Calculated properties

formula, symmetry, system, functional, remark, result
NaInGeO4, Pnma, (101) surface, DFT-r2SCAN, -, surface formation energy 1.01 J/m²
AgBeGaTe3, Cm, -, r2SCAN+rVV10, -, modulus of rigidity 23 GPa; Young's modulus of elasticity 61 GPa
Sr2Zr5N8, C2/m, -, DFT-r2SCAN, -, formation energy -1.67 eV/atom
BaSrZrTiN4, P4mm, -, DFT-r2SCAN, -, modulus of rigidity 45 GPa; Young's modulus of elasticity 119 GPa
PtTh2N2, P-3m1, -, r2SCAN+D4, -, formation energy -1.68 eV/atom
Ti4CuAu3, Pmm2, -, DFT-PBEsol, -, formation energy -0.35 eV/atom
Ba2(PO4)I, Pbcm, -, r2SCAN+rVV10, -, formation energy -3.01 eV/atom
Na2WO4, Cmcm, -, DFT-r2SCAN, -, bulk modulus K 42 GPa
Li2CoN, P6/mmm, -, DFT-r2SCAN, -, volume per atom 10.8 Å3/atom
LiMgMnV6O12, Imma, -, DFT-HSE06, -, computed bandgap energy 1.95 eV
TiTa2Bi (0 0 1), P4/nmm, -, DFT-r2SCAN, "on (001), next to Bi", r²SCAN barrier height Eb for dissociative chemisorption of gaseous H2O 2.73 eV; r2SCAN activation energy for dissociation of adsorbed H2O 2.84 eV; H2O dissociation TS energy (r2SCAN) 2.73 eV; r2SCAN dissociative adsorption energy of H2O (adjacent fragments) 2.69 eV
TaMo5HTe8, P31, "(10-11) surface, slab: large", DFT-r2SCAN, -, adsorption energy E_ads of C at the r2SCAN level 3.12 eV; adsorption energy E_ads of O at the r2SCAN level -0.69 eV; E_ads(C) − E_ads(O) (r2SCAN) 3.81 eV
TiTaNbC3, Imm2, hydrogen interstitial (H_i), DFT-r2SCAN, in a cell of 12 atoms, H–host binding energy for a single guest atom -1.46 eV; relaxation volume of one H interstitial 3.2 Å3
LaBO3, C2/c, (010) surface, DFT-r2SCAN, -, E_vac − E_VBM 6.00 eV
CsCuTe, Cmcm, -, DFT-r2SCAN, -, formation energy -0.64 eV/atom
CsLaIr4Ge2Si2, P4/mmm, -, DFT-PBEsol, -, volumetric mass density 9.96 g cm⁻³; electronic DOS g(EF) 0.44 per eV per atom